DFT results

Compound	Symmetry	Functional	Remark	Directional harmonic mean hole mass ⟨1/m_h*⟩⁻¹ [m₀]
C6H4BrNO	No. 4	r²SCAN+D3(BJ)	doubtful	3.585